{"formula": "cotunnite-type MgH2", "xc": "DFT-PBE", "energy relative to the rutile structure [meV/atom]": 82.26}